DFT (PBEsol) gives GaAlNP [Cm] an a of 12.80 angstrom, a b-axis lattice constant of 3.487 angstrom, a length of lattice vector c of 6.039 angstrom, a theoretical density of 3.931 g/cm3, a mean distance to the closest neighbouring atom of 2.053 angstrom and a ∠(a, c) of the conventional cell of 117.4 degrees. DFT (PBEsol) gives CoAl$_{7}$ [Pmmm] (+1% isotropic strain within the (001) plane) an a of 2.833 angstrom, a b-axis lattice constant of 3.830 angstrom, a length of lattice vector c of 10.99 angstrom, a theoretical density of 3.450 g/cm3, a mean distance to the closest neighbouring atom of 2.629 angstrom and a minimum first-shell distance around Al of 2.464 angstrom.